Calculated properties

crystal, space group, method, energy of formation [eV/atom]
Ti3Se, R-3c, DFT (LDA), -0.29
Pb2Sn2Te3Se, Cm, DFT (r2SCAN), -0.42